Simulation summary

Q: What does r2SCAN+D3(BJ) give for a (010)-oriented surface of CuGeO3 (copper metagermanate) (P21/c, no. 14) (film thickness 10.1 Å)?
A: The ionization potential is 6.94 eV.